DFT results

Bi2(SO4)3 (P21/c, No. 14); r2SCAN shifted to the HSE06 gap + SOC; energy at which direct absorption first reaches 1 per micrometre 4.64 eV; computed absorption onset relative to the band gap 0.10 eV; energy at which direct absorption first reaches 10 per micrometre 4.71 eV; direct optical absorption coefficient α at λ = 589 nm 0.00 per μm; theoretical maximum power conversion efficiency of a 0.5 μm thick solar cell from direct absorption 0.0 %
Cu2NiPaO6 (C2/c, No. 15); r2SCAN+U; heat of formation -1.87 eV atom⁻¹